Calculated properties

We ran HSE03 on Bi substituting for W (site 1 of 2) in a sheet of W2MoS6 (25% Bi) (remark: doubtful) and found that its theoretical widest gap in the density of states around EF is 0.327 eV, its total magnetic moment per cell is 0.500 Bohr magnetons and its maximum spin magnetic moment on a single atom is 0.209 Bohr magnetons.
As measured, Mg0.5Zn0.5O (alloy) has a band gap of 4.5 eV (film, metastable solid solution). When rhombohedral ordered Mg0.5Zn0.5O(11-20) [R-3m, rhombohedral] (9.0-Å-thick slab) is calculated with PBE, the theoretical bandgap energy is 1.2 eV.
We ran HSE03 on cubic ordered SrSe0.25S0.75 [Pm-3m, cubic] and found that its theoretical bandgap energy is 3.1 eV.
We ran PBEsol on neutral Ti on the Ta site (TiTa) in orthorhombic TiTa2C3 [Immm, orthorhombic] (simulation box of 30 atoms) and found that its mean density of states in a window of roughly ±0.4 eV centred on EF is 0.298 states/eV per atom.
When Al replacing Hf (AlHf) (site 1 of 2) in orthorhombic SnHf3O8 [Immm, orthorhombic] (1-in-6 replacement) is calculated with SevenNet-l3i5 (machine-learned potential), the substitution energy is 4.4 eV.
We ran PBEsol on CsCl-type AlIr(110) (12.7-Å-thick slab) and found that its mean nearest-neighbour (NN) spacing is 2.538 angstrom, its distance between the top and bottom atomic planes of the slab is 10.83 angstrom and its minimum interatomic distance is 2.482 angstrom.
When monoclinic ordered In0.25Ga0.5Al0.25As [Cm, monoclinic] is calculated with LDA, the theoretical bandgap energy is 0.2 eV.
We ran PBE on trigonal SbPbAsO6 [P312, trigonal] and found that its bulk modulus is 100 GPa.